{"formula": "ordered Hf1.5Ti1.5Ir", "sg": "R32", "xc": "r2SCAN", "density of electronic states g(E) within roughly 0.2 eV on either side of the Fermi level [states/eV per atom]": 1.127}
{"formula": "Ru4Pt", "sg": "Immm", "xc": "PET-OMat-S (machine-learned potential)", "average volume per atom [A^3/atom]": 14.2}
{"formula": "MoMn2Al5", "sg": "I4/mmm", "case": "-4.5% uniaxial deformation along [100]", "xc": "LDA", "magnetic moment [Bohr magnetons per atom]": 0.52}
{"formula": "TbTe", "sg": "Fm-3m", "xc": "LDA (VWN)", "magnetic moment [Bohr magnetons per atom]": 2.78}
{"formula": "ordered Cd0.5Hg0.5S0.75Se0.25", "sg": "Pm", "case": "-2.25% (010) biaxial strain", "xc": "LDA", "E_strain [meV/atom]": 5.511, "mean biaxial stress (tension positive) [GPa]": -1.485}
{"formula": "Ta4FeP", "sg": "P4/mcc", "case": "+2.4% biaxial strain in (001), no Poisson relaxation", "xc": "PBEsol", "R(589 nm) [%]": 57.29, "index of refraction at 589 nm": 4.445, "imaginary refractive index (589 nm)": 3.462, "index of refraction at 193 nm": 1.821, "imaginary refractive index (193 nm)": 2.700}
{"formula": "BaScGa2O6", "sg": "R-3", "xc": "PBEsol", "formation energy [eV atom⁻¹]": -2.35}
{"formula": "H4FeNBr3", "sg": "P63", "xc": "HSE06", "maximum site-projected spin moment [μ_B]": 3.634}
{"formula": "AsS2", "sg": "C2/m", "xc": "TPSS", "hole effective mass mh* harmonically averaged over directions [m0]": 0.337}
{"formula": "IrSi2", "sg": "C2/m", "xc": "MACE-MPA-0 (machine-learned potential)", "average volume per atom [A^3/atom]": 14.7}
{"formula": "Ag2Cu4Pd3Sn3", "sg": "P3m1", "xc": "r2SCAN", "density of electronic states g(E) within roughly 0.4 eV on either side of the Fermi level [states/eV per atom]": 0.298}
{"formula": "TiNb2AlC2", "sg": "P63/mmc", "xc": "r2SCAN+SOC", "average volume per atom [A^3/atom]": 13.1}
{"formula": "NiRu2Cu5", "sg": "Pmmm", "xc": "LDA", "remark": "doubtful: it includes the strain energy of another functional's geometry", "formation energy [eV atom⁻¹]": 0.25}
{"formula": "SbAl7P2As6", "sg": "Pm", "xc": "LAK", "electron effective mass m* [m0]": 0.34}
{"formula": "MoOs3", "sg": "Pmmn", "xc": "PBEsol", "remark": "without LO-TO splitting", "highest phonon wavenumber at q = 0 (without LO–TO splitting) [cm^-1]": 232}
{"formula": "Al4Bi2SeS", "sg": "I-4m2", "xc": "HSE06", "formation energy [eV atom⁻¹]": -0.18}
{"formula": "HgI", "sg": "P63mc", "case": "at 0.5 GPa", "xc": "M06-SX", "remark": "doubtful: it includes the strain energy of another functional's geometry", "H − H(I4/mmm) [meV/atom]": 385.9}
{"formula": "ordered GeSb2Se0.5Te3.5", "sg": "Pm", "case": "applied [010]–[001] shear of +1.12%", "xc": "B3LYP", "remark": "doubtful", "calculated smallest valence-to-conduction band gap at the same k-point [eV]": 0.834}
{"formula": "CdZn3S2Se2", "sg": "Pmm2", "xc": "r2SCAN+rVV10", "calculated band gap Eg [eV]": 1.64}
{"formula": "ordered Mg0.25Hg0.75S0.5Se0.5", "sg": "Fmm2", "xc": "HSE06", "density [g/cm³]": 6.554, "mean NN distance [angstrom]": 2.536, "cell length a [angstrom]": 8.464, "unit-cell parameter b [angstrom]": 8.477, "unit cell dimension c [angstrom]": 11.98, "mean bond length between the Hg site and its 4 nearest neighbours [angstrom]": 2.621}
{"formula": "LiLuRhSb", "sg": "F-43m", "case": "in the LiScRhSb lattice", "xc": "PBEsol", "stiffness matrix element C44 [GPa]": 94.65, "Poisson's ratio (Voigt–Reuss–Hill average)": 0.289, "longitudinal wave speed cL in a polycrystal [km s⁻¹]": 4.799, "shear sound speed (polycrystalline) [km s⁻¹]": 2.614, "Debye temperature derived from elastic moduli [K]": 343.9}
{"formula": "MnFe3C4", "sg": "Pmm2", "case": "in the MnFe3B4 lattice", "xc": "mBEEF", "remark": "doubtful: a control may not isolate what it is meant to, or may not be quite as described", "density of electronic states g(E) within roughly 0.2 eV on either side of the Fermi level [states/eV per atom]": 0.427, "spin polarisation in the vicinity of the Fermi level [%]": 6.38, "maximum site-projected spin moment [μ_B]": 2.571}
{"formula": "HgInAsS", "sg": "R3m", "xc": "SOGGA", "average volume per atom [A^3/atom]": 26.6}
{"formula": "ordered InP0.6As0.4", "sg": "C2", "xc": "r2SCAN", "formation energy [eV atom⁻¹]": -0.38}
{"formula": "TiAu4", "sg": "I4/m", "xc": "r2SCAN+rVV10+SOC", "average volume per atom [A^3/atom]": 16.6}
{"formula": "SiH4", "sg": "I-43m", "xc": "HSE06+D3", "calculated band gap Eg [eV]": 8.26}
{"formula": "HfZn3Ga3", "sg": "R-3m", "case": "-1% (0001) biaxial strain", "xc": "PET-MAD-S 1.6 (machine-learned potential)", "average volume per atom [A^3/atom]": 17.6}
{"formula": "Tl2TeO4", "sg": "I4/mmm", "xc": "SevenNet-0 (machine-learned potential)", "remark": "doubtful: it relaxed to a cell whose proportions differ from the given one's by over 8%", "shear modulus (VRH average) [GPa]": 18.03, "Young's modulus (Voigt–Reuss–Hill average) [GPa]": 43.71, "stiffness matrix element C11 [GPa]": 131.1, "stiffness matrix element C12 [GPa]": 5.42, "stiffness matrix element C13 [GPa]": 7.75, "stiffness matrix element C33 [GPa]": 15.98}
{"formula": "Mn2Pt3Ni3", "sg": "P1", "xc": "PET-OMat-S (machine-learned potential)", "remark": "doubtful", "shear modulus (VRH average) [GPa]": 61.67, "Young's modulus (Voigt–Reuss–Hill average) [GPa]": 164.2, "Poisson's ratio (Voigt–Reuss–Hill average)": 0.332, "longitudinal wave speed cL in a polycrystal [km s⁻¹]": 4.268, "shear sound speed (polycrystalline) [km s⁻¹]": 2.142, "Debye temperature derived from elastic moduli [K]": 300.7}
{"formula": "BiVF6", "sg": "Fm-3m", "xc": "PBEsol", "formation energy [eV atom⁻¹]": -2.55}
{"formula": "RuGaCl6", "sg": "R-3", "xc": "r2SCAN", "average volume per atom [A^3/atom]": 20.8}
{"formula": "ZrPdHg2", "sg": "P4/mmm", "xc": "PET-OMat-S (machine-learned potential)", "shear modulus (VRH average) [GPa]": 17.91, "Young's modulus (Voigt–Reuss–Hill average) [GPa]": 50.80, "stiffness matrix element C11 [GPa]": 122.6, "stiffness matrix element C12 [GPa]": 116.4, "stiffness matrix element C13 [GPa]": 86.71, "stiffness matrix element C33 [GPa]": 114.6}